Simulation summary

[r2SCAN+rVV10] perovskite modification of GdScO3, -2% biaxial strain in the (110) film plane, Pnma symmetry (remark: not checked against measurements): effective coordination number (ECoN) of Sc = 6, maximum deviation of scandium from its ideal crystallographic position = 0.00 angstrom, maximum deviation of oxygen from its ideal crystallographic position = 0.75 angstrom